First-principles data

1. Si, oxygen-nitrogen pair (O_{i}–N_{Si}), charge 0, spin 1/2, about C1 symmetry, nucleus: Si with 4 Si at 2.35 to 2.36 Å, 5.84 Å from the atom with the most spin: HSE06 Voronoi atomic spin population ρ 0.018 electrons, s contribution to the site's PAW-sphere spin magnetisation 0.002 electrons, net p-electron spin within the atom's projector augmented-wave sphere 0.006 electrons